Calculated properties

r²SCAN+rVV10 predicts that AgV2Te4 in I41/amd has a minimum silver–tellurium bond distance d_min of 2.70 Å and a minimum vanadium–tellurium bond distance d_min of 2.75 Å.
r²SCAN+SOC gives tetragonal Al5 Fe1 Ru4 in P4/mmm, #123 a magnetocrystalline anisotropy energy per unit volume of -1.06 MJ/m³ and a magnetic anisotropy energy (MAE) of -0.87 meV per magnetic atom.
r²SCAN+rVV10 predicts that orthorhombic Ga3 Na2 Sb3 in Pnma, #62 has a ΔE_hull of 0.0 meV per atom, a cohesive energy of 2.82 eV/atom, a density ρ of 4.98 g/cm^3 and a DFT+SOC formation energy of -0.351 eV/atom.
r²SCAN+U shifted to the HSE06 gap gives delafossite CuCoO2 in R-3m a static refractive index n(0) of 2.72, an optical dielectric constant of 7.41, a n(589 nm) of 2.98, a double refraction at long wavelengths of 0.171, a Δn at 589 nm of 0.239 and a direct optical absorption onset E_onset at 1 μm⁻¹ of 3.21 eV.
DFT (r2SCAN) gives cubic Pd1 Rh1 Zn1 Zr1 in F4̄3m, #216 an ε′(633 nm) of 2.1 and an imaginary relative permittivity (2nk) at 633 nm of 10.
r²SCAN+rVV10 gives monoclinic Cl2 Eu1 H6 N2 in C2/m, #12 a μ_Eu of 6.81 Bohr magnetons.
r²SCAN+U predicts that monoclinic F5 Ga1 Mn1 in C2/c, #15 has an electron density-of-states effective mass of 0.51 m0, a NC (300 K) of 9.2e+18 per cm³, an energy separation to the next conduction band of the same spin of 2.06 eV, an effective mass (holes) of 9.4 m0, an effective hole mass for density of states calculations of 9.9 m0 and a valence-band effective DOS at 300 K of 7.8e+20 per cm³.
r²SCAN+rVV10 predicts that monoclinic Cl1 Gd1 S1 in P2₁/c, #14 has an enthalpy of formation of -2.53 eV/atom.
DFT (r2SCAN) gives tetragonal As1 Ni5 Sn1 in P4/mmm, #123 a per-atom electron population of the occupied As(4s) states of 1.6, an occupied As 4s band center relative to the Fermi level of -13.04 eV, a per-atom electron population of the occupied As(4p) states of 3.9 and an occupied As 4p band center relative to the Fermi level of -5.45 eV.
DFT (r2SCAN) predicts that monoclinic Bi1 P2 S3 Y6 in C2/m, #12 has an ωp of 3.56 eV, a Fermi velocity vF (rms) of 5.99 ×10⁵ m/s, a ρ·λ of 24.4 ×10⁻¹⁶ Ω m², a lowest free-carrier plasma energy of 2.71 eV, a largest intraband plasma frequency of 4.16 eV and a ρ0λ along the best axis of 18.7 ×10⁻¹⁶ Ω m².
DFT (r2SCAN) gives monoclinic C3 V2 Zr2 in C2/m, #12 a mean atoms-in-molecules (AIM) basin volume for Zr of 13.3 Å3, a mean atoms-in-molecules (AIM) basin volume for V of 10.5 Å3 and a mean atoms-in-molecules (AIM) basin volume for C of 13.2 Å3.
r²SCAN+rVV10 gives monoclinic I6 Mg1 U1 in C2/c, #15 an electric field gradient (EFG) Vzz at magnesium nuclei of -0.111 ×10²¹ V/m², an EFG asymmetry parameter η at the Mg site of 0.08, a modulus of the magnesium nuclear quadrupole coupling e²Qq/h of 0.535 MHz and a frequency of the uppermost Mg NQR line of 0.160 MHz.
DFT (r2SCAN) gives tetragonal Ni9 Sn1 Zn2 in P4/mmm, #123 an ε′(633 nm) of -12 and an imaginary relative permittivity (2nk) at 633 nm of 21.
DFT (r2SCAN) predicts that Ba2PdNbO6 in Fm-3m has a reflectivity at 450 nm of 18 %, a reflectivity at 550 nm of 16 %, a reflectivity at 633 nm of 12 % and a reflectivity at 650 nm of 11 %.
r²SCAN+U gives monoclinic Cu1 O9 Sr3 Ta2 in C2/m, #12 a mean atoms-in-molecules (AIM) basin volume for Sr of 16.4 Å3, a mean atoms-in-molecules (AIM) basin volume for Cu of 8.6 Å3, a mean atoms-in-molecules (AIM) basin volume for Ta of 8.8 Å3 and a mean atoms-in-molecules (AIM) basin volume for O of 13.2 Å3.
DFT (r2SCAN) gives monoclinic Bi1 Ir4 S8 in C2/m, #12 an enthalpy of formation of -0.53 eV/atom.
DFT (r2SCAN) predicts that triclinic Au2 C1 La8 Ru1 in P1̄, #2 has a DOS at the Fermi level (SOC included) of 0.80 per eV per atom.
DFT (r2SCAN) predicts that tetragonal Au1 Pb3 in I4̄2m, #121 has a CIE L* of 88, a CIE 1976 a* coordinate of 1, a b* of 1 and a chroma in the CIE L*a*b* colour space of 1.
hybrid DFT (HSE06) predicts that tetragonal Ag2 Bi1 Cl6 in P4₂/mnm, #136 has a calculated energy gap for one spin direction of 4.23 eV.
DFT (r2SCAN) predicts that orthorhombic H2 Pa2 Te3 in Immm, #71 has an average volume per atom of 23.0 Å³ per atom.
DFT (r2SCAN) predicts that monoclinic Pd1 Si3 Zr1 in P2/m, #10 has a C44 of 88.3 GPa, a C55 of 78.3 GPa, a C66 of 69.1 GPa, a C15 of -21.7 GPa, a C25 of 11.8 GPa and a C35 of -11.8 GPa.
DFT (r2SCAN) predicts that CaNiAl9 in P63/mmc (remark: metallic, and in good metals electrons carry most of the heat) has a Wiedemann–Franz electronic thermal conductivity at 300 K of 45 W/(m K), a bulk/shear modulus ratio of 2.00, a longitudinal acoustic velocity of 6.74 km s⁻¹, a transverse sound velocity of 3.69 km s⁻¹, an average elastic wave velocity vm of 4.12 km s⁻¹, a θ_Debye of 471 K and an amorphous limit of the lattice thermal conductivity of 1.2 W/(m K).
r²SCAN+rVV10 predicts that NaCd2InTe4 in I-42m has an occupied Te 5s band centre relative to the VBM of -10.45 eV, a per-atom electron population of the occupied Te(5p) states of 4.9 and an occupied Te 5p band centre relative to the VBM of -1.66 eV.
DFT (r2SCAN) gives tetragonal Ir4 Sc3 Y1 in P4/mmm, #123 a wavelength of the dip in R(λ) of 420 nm and a reflectance at the dip of 30 %.